r2SCAN+rVV10 run on Hg3TaW2S6 (space group Amm2) finished: enthalpy of formation = -0.74 eV atom⁻¹
r²SCAN run on Pb2BiIn3S8 (space group C2/m) finished: enthalpy of formation = -0.63 eV atom⁻¹
HSE06 run on braggite (PdPt3S4) finished: enthalpy of formation = -0.56 eV atom⁻¹
r²SCAN run on LiFePtO4 (space group Imma) finished: enthalpy of formation = -1.37 eV atom⁻¹
r2SCAN+rVV10 run on LiCuAsP3 (space group Pc) finished: enthalpy of formation = -0.26 eV atom⁻¹
r2SCAN+rVV10 run on KBeP (space group Pnma) finished: enthalpy of formation = -0.59 eV atom⁻¹
HSEsol run on CsHgScSe3 (space group Cmcm) finished: enthalpy of formation = -1.31 eV atom⁻¹
r²SCAN run on Ca6Sn2NH (space group Fm-3m) finished: enthalpy of formation = -0.92 eV atom⁻¹
r2SCAN+rVV10 run on TmAgTe2 (space group P3m1) finished: enthalpy of formation = -1.01 eV atom⁻¹
r²SCAN run on CsRbGa2TaO5(AsO4) (space group P212121) finished: enthalpy of formation = -2.19 eV atom⁻¹
GGA-PBEsol run on Ca5Sm2Rh (space group C2/m) finished: enthalpy of formation = -0.15 eV atom⁻¹
r²SCAN run on CaYOsIr3 (space group R3m) finished: enthalpy of formation = -0.57 eV atom⁻¹